First-principles data

compound & symmetry & method & cell volume per atom [Å3/atom] \\
\hline
Cu$_7$Ni & No. 65 & PET-OMat-S (machine-learned potential) & 11.6 \\
Ge$_6$SSe$_2$Te$_3$ & No. 12 & PBEsol & 23.1 \\